Calculated properties

In5Ga2Sb7 (R3m, #160)
functional: r2SCAN
remark: doubtful
density of states within about 0.4 eV of the Fermi level: 0.032 states/eV per atom